First-principles data

m-HfO2, Sr_Hf center, charge -1, spin 1/2, about C1 symmetry, nucleus: Hf with 7 O at 2.03 to 2.28 Å, 3.89 Å from the atom with the most spin
functional: PBEsol on HSE06 geometries
remark: this charge is never the stable one; the isotropic part lacks core polarization
isotropic ¹⁷⁷Hf hyperfine coupling a: 3.38 MHz
axial ¹⁷⁷Hf hyperfine coupling b (A∥ = a + 2b): 3.83 MHz